Simulation summary

r2SCAN molecular dynamics run on surface-fluorinated monoclinic HfO2(-111) (F areal density 18.3 nm⁻²), one impact of a neutral 25 eV F atom, normal incidence, aim point 0.1 Å from the highest-lying Hf, line–atom distances 0.54 Å (F, 1.8 Å above top) and 0.10 Å (Hf, at top), 0 K slab (remark: one trajectory, not a mean) finished: kinetic energy of the atoms remaining in or on the target in the last MD frame (226 fs) = 6.57 eV, increase in potential energy at the end of the 226 fs run = 9.63 eV, dissipated energy E_diss from damping that mimics the surrounding solid (end of run, 226 fs) = 3.27 eV